DFT results

HfSeTe, two-dimensional (2D) nanosheet, bilayer, one layer rotated by 180°, Te directly above Hf; PBE+D3(BJ) (remark: doubtful); vacuum work function: 4.9 eV
Be4IBr6Cl in Pm, 1 + 1 superlattice; rev-vdW-DF2; CBM effective mass: 0.47 mₑ
AlNaS$_2$ in P3m1; SevenNet-l3i5 (machine-learned potential); second-order elastic constant C$_{44}$: 7.70 GPa; maximum phonon frequency at Γ (simulation cell): 573.1 cm^-1
SnZnSe2, sheet, two layers, parallel, Se over Se; HSE03; computed direct band gap: 1.167 eV
Pb2Sn2S2TeSe in Pm, 2 + 2 superlattice; DFT (PBE); mean Se–neighbor distance (6 nearest neighbors): 3.114 Å; mean Te–neighbor distance (6 nearest neighbors): 3.203 Å
MoS$_2$ (moly disulfide), two-dimensional (2D) nanosheet, bilayer, 0° twist, S atop S; non-SCC DFTB+LJ (tight binding); computed band gap: 2.1 eV
Bi$_2$Se$_3$ (dibismuth triselenide), two-dimensional (2D) nanosheet, bilayer, one layer rotated by 180°, Se directly above Bi; PBE+D3(BJ); electron affinity (EA): 5.0 eV
GeHfO$_8$SiSn in P2, periodic 2/2 multilayer; MACE-MPA-0 (machine-learned potential); average volume per atom: 10 Å^3/atom